Calculated properties

Formula; System; Theory; Remark; Domain wall energy (negative if stripe domains are favored) [meV/Å]; Polar displacement ratio u_max/u0 (peak between walls over uniform layer)
uncharged 180° domain wall in an SnS-type monolayer of Sn2SeTe (Sn and Se above, Sn and Te below); starting geometry with the wall between two rows, 2 walls in 6 unit cells; r2SCAN+rVV10; "not checked against measurements; the wall may be at a saddle, and functionals differ widely"; 38.69; 0.90
uncharged 180° domain wall in an NbOI2-type monolayer of NbOClI (Cl above, I below); started within a pair of chains, two walls per 2 cells; r2SCAN+rVV10; "not checked against measurements; the wall may be at a saddle, and functionals differ widely"; 0.36; 0.97
uncharged 180° domain wall in an SnS-type monolayer of SnGeS₂ (Ge and S above, Sn and S below); starting geometry with the wall between two rows, 2 walls in 6 unit cells; LDA; "not checked against measurements; the wall may be at a saddle, and functionals differ widely"; 40.19; 0.97